Computed values

At the HSE level, an interface-adjacent H interstitial in the Al2SiO5/GaN(0001) heterostructure (in GaN, 1.8 Å from the Ga-face GaN(0001)/Al2SiO5 interface (no. 1), bonded to 1 N for q = +1 and 1 Ga for q = -1) (remark: one site in one model; one charge is only metastable; the H stays a proton, with its electrons on the stack's own atoms; this method missed its lab check; includes rebonding) shows a vertical trap level above EV of GaN, charge state 0 → +1 of 2.07 eV, a Franck-Condon shift in the final state of the 0 → +1 charge transition of 1.24 eV and a mass-weighted structural difference between the equilibrium geometries in charge states +1 and 0 of 11.5 amu^½ Å.